Computed values

A Zr atom (bonded to 3 N and 5 C) of intact adsorbed ZrCp(NMe2)3 on amorphous Al2O3 surface with OH at an areal density of 7.2 nm⁻² (coverage 0.45 per nm²) was studied in HSE06 ΔSCF on r²SCAN+rVV10 geometries (remark: its lab check passed, but had no case like this; one small patch, and a learned potential made the glass; the surface is metastable, as it has a lower form; its calibration, in a metal, may not carry over; at best metastable, as a reacted form is lower; a bond of the surface opens; less sure for a transition metal in a compound), where its core-level Zr 3d5/2 binding energy (from the vacuum level of the adsorbate-free surface, calibrated to one measured line) equals 186.32 eV. A surface Zr atom (bonded to 6 O, and to Cl of the adsorbate; 1.6 Å below the adsorbate-free surface's top heavy atom; one of 2 alike) beside the adsorbed product of the step O-H* + TiCl4 → O-TiCl3* + HCl on OH-terminated m-ZrO2(-111) (4.5 bridging OH nm⁻²) (coverage 0.75 per nm²) was studied in PBEsol ΔSCF on r²SCAN+rVV10 geometries (remark: its lab check passed, but had no case like this; its calibration, in a metal, may not carry over; the product may have lower forms; less sure for a transition metal in a compound), where its core-level Zr 3d5/2 binding energy (from the vacuum level of the adsorbate-free surface, calibrated to one measured line) equals 185.83 eV. Within HSE06 ΔSCF on r²SCAN+rVV10 geometries, a Zr atom (bonded to 3 N and 5 C, and to O of the surface) of intact adsorbed ZrCp(NMe2)3 on SiO2 (amorphous, dried, strained and exposed Si, free OH: 1.4/nm²) (coverage 0.69 per nm²) (remark: its lab check passed, but had no case like this; one small patch, and a learned potential made the glass; the surface is metastable, as it has a lower form; partly dissociated, with a bond stretched by over 18%; its calibration, in a metal, may not carry over; at best metastable, as a reacted form is lower; less sure for a transition metal in a compound) is found to have a core-level Zr 3d5/2 binding energy (from the vacuum level of the adsorbate-free surface, calibrated to one measured line) of 187.52 eV. Within r²SCAN ΔSCF on r²SCAN+rVV10 geometries, a Zr atom (bonded to 4 N, and to N of the surface) of intact adsorbed Zr(NMe2)4 on dimerized Si(100) (2×1) fully covered by NH2/H pairs, one per dimer, with the NH2 groups in line along one side of the row (coverage 0.85 per nm²) (remark: its lab check passed, but had no case like this; its calibration, in a metal, may not carry over; less sure for a transition metal in a compound) is found to have a core-level Zr 3d5/2 binding energy (from the vacuum level of the adsorbate-free surface, calibrated to one measured line) of 184.24 eV.